Calculated properties

| Formula | Symmetry | Method | Remark | Result |
|---|---|---|---|---|
| hexagonal LaNi3B2 | #191 | r2SCAN meta-GGA | the magnetic order is undecided | maximum local magnetic moment 0.13 μ_B; saturation magnetisation μ_0M_s 0.07 T; magnitude of the spin polarisation of the Fermi-level density of states 6 %; energy gain of the FM state over the most stable alternative spin configuration 2 meV per magnetic atom |
| RbTlTe | P4/nmm | r²SCAN+rVV10 | - | total magnetic moment per atom 0.0 μB per atom |
| trigonal KFe3SiO7 | #143 | r²SCAN+U | - | calculated density 3.81 g/cm^3; decomposition energy ΔE_d (compound minus competing phases) 13 meV/atom |
| monoclinic PtTcF8 | #5 | r2SCAN meta-GGA | - | mean atomic volume 13 Å3/atom |
| rhombohedral RbLuO2 | #166 | DFT (PBE) | - | formation energy from the elements -2.6 eV/atom |
| rhombohedral NaAgTa2O6 | #148 | r2SCAN meta-GGA | - | mean atomic volume 13 Å3/atom |
| orthorhombic Gd3GaC3 | #51 | r2SCAN meta-GGA | - | mean atomic volume 18 Å3/atom |
| monoclinic CsLiCd3O4 | #11 | r2SCAN meta-GGA | - | total magnetic moment per atom 0.0 μB per atom |